DFT results

Formula; Symmetry; Functional; Result
GdSc22NbTe12Se24; Pm; r2SCAN+rVV10; E_f -1.71 eV atom⁻¹
KBe6I13(11-20) slab; R-3; r2SCAN+rVV10; E_surf 0.20 J/m²